Task: estimate the r²SCAN+rVV10 result for Ca(001) on LaB6(111) (calcium hexaboride structure).
Answer: W_sep 1.24 J/m², interfacial work of adhesion (bounded above by 2γ of the metal) 1.10 J/m², contact angle θ 0 degrees and equilibrium interfacial distance d0 1.98 angstrom

Task: estimate the r²SCAN+rVV10 result for tetragonal Mo₅Ge₃(100) grown on hexagonal Zr(101̄0).
Answer: W_sep 3.55 J/m², d_min (film–substrate) 2.60 angstrom and ΔΦ (Mo₅Ge₃ relative to Zr) 0.21 eV

Task: estimate the r²SCAN+rVV10 with HSE06 band edges result for the TiSi₂(010) (Cmcm)/monoclinic InGa₃N₄(010) [wurtzite (11-20)] interface (remark: this method failed a lab check: a barrier's change between two metals on one substrate).
Answer: electron barrier height 0.08 eV and hole barrier height 2.11 eV

Q: What does r²SCAN+rVV10 give for R-3m RbDyO2(10-14) on Pca21 HfO2(110)?
A: The W_sep is 1.77 J/m², the d_min (film–substrate) is 2.02 angstrom and the interfacial dipole shift is -2.15 eV.